Calculated properties

| Crystal | Space group | Theory | Remark | Formation energy [eV/atom] |
|---|---|---|---|---|
| TiV2NbSi8 | Pmm2 | DFT (PBE) | - | -0.38 |
| ordered Sn0.75Ge0.25S | Cm | DFT-LDA | doubtful: it includes the strain energy of another functional's geometry | -0.34 |
| TaNb | P21/m | vdW-DF | - | 0.00 |
| Ca2Mg4SbBi3 | P3m1 | r2SCAN meta-GGA | - | -0.75 |